| formula | system | functional | remark | est. post-escape outward K.E. of HfF3 (recoil energy 13.1 eV) [eV] | est. post-escape outward K.E. of HfF3 (recoil energy 14.49 eV) [eV] | est. post-escape outward K.E. of HfF3 (recoil energy 17.3 eV) [eV] | est. post-escape outward K.E. of HfF3O (recoil energy 28.84 eV) [eV] |
|---|---|---|---|---|---|---|---|
| fluorinated monoclinic HfO2(-111) surface with 18.3 F atoms per nm² | recoil ejection of HfF from the surface, outward normal recoil of the whole HfF group, 4 Hf-O and 4 Hf-F bonds to the surface, Hf 2.02 Å below the highest atom, 1.31 nm² cell at 0 K | r2SCAN molecular dynamics | not checked against measurements | 0.51 | 1.33 | 3.30 | 13.54 |